DFT results

Crystal  System  Theory  Remark  Reaction Gibbs energy Δ_rG at 25 °C [kJ/mol]
the aqueous reaction HF + H12OSi6 (SMILES O[SiH]1[SiH2][SiH2][SiH2][SiH2][SiH2]1) → SiHF(OH)(SiH2SiH2SiH2SiH2SiH3)  undissociated molecules at 1 mol/L in pure water, no explicit solvent  PBE0-D3(BJ)/SMD//B3LYP-D4  checked against only a few measurements; the continuum hydrates HF too weakly  -89.5
HF + Sn(OH)₃(NHSnF₃) → SnF₄ + Sn(OH)₃(NH₂) (in water)  solutes in molecular (undissociated) form, 1 M in pure water, implicit solvation only  r²SCAN-D4/SMD//B3LYP-D4  checked against only a few measurements; the continuum hydrates HF too weakly  -13.3
HF + Se(GeH₃)(GeH₂OH) → SeH(GeH₃) + GeH₂F(OH) (in water)  solutes in molecular (undissociated) form, 1 M in pure water, implicit solvation only  LC-ωPBE-D3(BJ)/SMD//B3LYP-D4  checked against only a few measurements; the continuum hydrates HF too weakly  -12.9
Br₂ + Cd(OH)(SeH)(H₂O)₂ → CdBr(OH)(H₂O)₂ + SeHBr (in water)  solutes in molecular (undissociated) form, 1 M in pure water, implicit solvation only  PBE0-D3(BJ)/SMD//B3LYP-D4  checked against only a few measurements  -109.7
the aqueous reaction HCl + Zr(OH)3(OZrF2(OH)) → ZrF2Cl(OH) + Zr(OH)4  undissociated molecules at 1 mol/L in pure water, no explicit solvent  r²SCAN-D4/SMD//B3LYP-D4  checked against only a few measurements  -18.7